First-principles data

| Compound | Case | Method | Remark | Result |
|---|---|---|---|---|
| bare (111) face of copper | reaction [C8H17S]* + HfCl4 → Cl* + [C8H17S]HfCl3 at a full inhibitor layer of 1-octanethiol (bound by OctSH → C8H17S* + ½ H2; 6.1 per nm²), less one molecule per cell,, cell footprint 1.48 nm² | rev-vdW-DF2//r²SCAN+rVV10 | not checked against measurements; the separated products may be too high | reaction energy (from the separated reactants to the separated products) 1.26 eV |
| a-InGaZnO4 model prepared by cooling at 3 K/ps | In atom (bonded to 6 O at 2.06 to 2.36 Å), pristine, quenched model 3 | LAK on r²SCAN geometries | such values missed their lab check, which had only other elements; a learned potential made the glass; the sign means little, as η is near 1 | quadrupole coupling C_Q of ¹¹⁵In 160 MHz |
| a-Si3N4 with 4.3 NH2/nm² and 4.3 NH/nm² | reaction [C2H2N3]* + Ru(tmm)(CO)3 → [C2H2N3]Ru(tmm)(CO)2* + CO (Ru(tmm)(CO)3 = tricarbonyl(trimethylenemethane)ruthenium) at a full inhibitor layer of 1,2,4-triazole (bound by triazole + NH2* → C2H2N3* + NH3; 3.4 per nm²), less one molecule per cell,, A = 1.16 nm², P = 10 Pa | transition-state theory on r²SCAN+rVV10 | not checked against measurements; from a constrained structure, not a true saddle; its edge-sharing tetrahedra may be unusually reactive; one patch of a glass that a learned potential made; the slab has a lower form; with estimated vibrations | Arrhenius activation energy of the reaction from the adsorbed state (250 °C) 1.05 eV; log10 of the prefactor of the reaction from the adsorbed state in s⁻¹ (250 °C) 13.5; log10 of the rate constant of the reaction from the adsorbed state in s⁻¹ (250 °C) 3.3; log10 of the reverse rate constant in s⁻¹ (250 °C) 12.0; log10 of the reaction probability per collision (250 °C) -7.5 |
| gas-phase reaction Ga(NMe2)3 + H2S → Ga(NMe2)2(SH) + HNMe2 | - | transition-state theory on r²SCAN-D4//PBE0-D3(BJ) | not checked against measurements; the reactants first form a complex; the barrier from the reactants' complex may be much higher | log10 of the rate per molecule in s⁻¹ under 100 Pa of the co-reactant (200 °C) 4.0; log10 of the rate per molecule in s⁻¹ under 100 Pa of the co-reactant (300 °C) 3.7; log10 of the rate per molecule in s⁻¹ under 100 Pa of the co-reactant (400 °C) 3.5 |
| gaseous AlCl3(NHMe2)⁻ | doublet, anion of: trichloro(dimethylamine)aluminium | ωB97X-D3(BJ) | the ion is at best metastable | shortest Al-Cl distance (center to ligand) 2.220 Å; longest Al-Cl distance (center to ligand) 2.404 Å; Al-N distance 2.096 Å; smallest Cl-Al-Cl angle 100 degrees; largest Cl-Al-Cl angle 156 degrees; smallest Cl-Al-N angle 81 degrees |
| pre-reactive complex for gas-phase ligand exchange between Ta(CH3)3Cl2 and BH3 to form TaH(CH3)2Cl2 and BH2CH3 | calculated as a singlet | PW6B95-D3(BJ)//ωB97X-D3(BJ) | not checked against measurements | enthalpy at 298 K relative to the separated reactants -65.9 kJ/mol |
| RuAl(110) (clean surface) | surface Ru atom (bonded to H, 6 Al and 4 Ru, and to C of the adsorbate; level with the adsorbate-free surface's top heavy atom; one of 4 alike) beside intact adsorbed Ta(NMe2)5, surface coverage 1.00 nm⁻² | RPBE ΔSCF on r²SCAN+rVV10 geometries | its lab check passed, but had no case like this; its calibration, in a metal, may not carry over; at best metastable, as a reacted form is lower | core-level Ru 3d5/2 binding energy (from the Fermi level, calibrated to one measured line) 278.66 eV |
| clean (10-10) face of InN | reaction Ga (adatom) + In (top layer) → Ga (top layer) + In (adatom) (an adatom's exchange into the top layer), cell cross-section 1.61 nm² parallel to the surface | r²SCAN+rVV10 | - | zero-point correction to the activation barrier -0.01 eV; zero-point correction to the reaction energy 0.02 eV |
| am-In2O3 | O atom (bonded to 4 In at 2.12 to 2.26 Å), pristine, quenched model 1 | r²SCAN | such values missed their lab check; a learned potential made the glass | quadrupole coupling C_Q of ¹⁷O 3.97 MHz; field-gradient asymmetry η 0.80 |
| amorphous In-Ga-Zn oxide (In:Ga:Zn = 1:3:2) | O atom (neighbours Ga at 1.90 Å (which has 3 O), Ga at 1.91 Å (4 O), Zn at 2.17 Å (5 O), In at 2.19 Å (5 O); 2.96 Å from the defect) at an O vacancy (charge 0; the missing O was bonded to 1 In and 2 Ga; nearest metals Ga at 1.5 Å, Ga at 1.6 Å, In at 2.7 Å, Zn at 3.3 Å and In at 3.5 Å), 1 eV broadening, energy scale calibrated to ZnO's measured peak | r²SCAN with half a core hole | not checked against measurements; a learned potential made the glass | peak cross-section of the O K-edge absorption (1st of 3 peaks) 0.98 Mb; peak cross-section of the O K-edge absorption (2nd of 3 peaks) 1.38 Mb; peak cross-section of the O K-edge absorption (3rd of 3 peaks) 0.43 Mb |
| (2×1) Si(100) with F on every dimer atom, one each | etch step F2(g) → F (on a further Si) + F (on its neighbour Ge and a further Si), with the surface's Ge-Si parted (the first reaction of F2 near the Si-Ge back bond of (*Ge)(*Si)SiF2; once the site has reacted with 1 F2; Ge in place of one of the site's Si neighbours), simulation cell with a 1.18 nm² cross-section parallel to the surface | r²SCAN+rVV10 | the saddle may be that of another motion | zero-point correction to the activation barrier (from the adsorbed state) -0.01 eV; zero-point correction to the transition-state energy (relative to the separated reactants) 0.01 eV |
| Pca2₁ HfO2 with Lu on 3.12% and Ta on 3.12% of the cation sites | at zero stress, single quasirandom Hf30LuTaO64 supercell without domain walls, tensor axes: 1 long axis, 3 along P (P = 0 in fluorite) | r²SCAN+rVV10 | not checked against measurements | piezoelectric constant e33 -1.40 C/m²; piezoelectric constant e31 -1.63 C/m²; piezoelectric constant e32 -1.45 C/m²; piezoelectric constant e15 -0.24 C/m²; piezoelectric constant e24 0.65 C/m² |
| amorphous In-Ga-Zn oxide (In:Ga:Zn = 1:1:2) | O atom (bonded to 1 Ga and 2 Zn at 1.80 to 1.96 Å), defect-free, quenched sample 2 | r²SCAN | such values missed their lab check; a learned potential made the glass; the sign means little, as η is near 1 | quadrupole coupling C_Q of ¹⁷O 4.42 MHz; field-gradient asymmetry η 0.99 |
| polar orthorhombic (Pca21) ZrO2 with Ge on 3.12% of the cation sites and uncompensated vacancies on 3.12% of the O sites | stress-free, one quasi-random Zr31GeO62 cell, uniform polarization reversal through the tetragonal structure | r²SCAN | not checked against measurements | switching barrier 32.2 meV per formula unit; energy of the reversed state relative to the start, with the dopants left in place 25.7 meV per formula unit; spontaneous polarization (half the charge switched along c) 45.1 μC/cm² |
| monoclinic hafnia | F interstitial defect (F_i), spin-polarized, total moment 1 μB at charge state 0 and 0 μB at charge state -1, not the lowest-energy structure but a metastable one at charge state 0 | HISS | such values missed their lab check | emission width at 0 K (electron capture at charge 0) 0.62 eV |
| (101) surface of α-cristobalite SiO2 with 4.9 fluorine atoms per square nanometer | etch step (*O)3SiF + CH3F(g) → (*O)2SiF2 + *OCH3 (CH3F breaking the Si-O back bond), computational cell spanning 1.63 nm² in the surface plane | r²SCAN+rVV10 | - | highest occupied level of the slab (before the step, relative to vacuum) -9.39 eV; lowest unoccupied level of the slab (before the step, relative to vacuum) -2.33 eV; change in the cell's outward dipole (at the transition state, from the surface before the step) 0.57 e Å |